TiAlN2 (I41/amd), F trapped at a vacancy of Ti, F next to 2 Ti and 5 N and 1 Al, one Al atom moved from its own site to a site of Ti, including the vacancy's formation, F taken from HF with release of H2, removed Ti referred to the pure element by r²SCAN+rVV10 on rescaled r²SCAN geometries (remark: not checked against measurements) -> E_sol (no ZPE) 5.45 eV, zero-point-corrected dissolution energy (zero-point term from r²SCAN) 5.41 eV
gas-phase ion-pair formation e⁻ + MoCpBr2 → MoBr2⁻ + Cp⁺ + e⁻ by PBE0-D3(BJ)//ωB97X-D3(BJ) (remark: not checked against measurements) -> 0 K thermochemical threshold energy 9.45 eV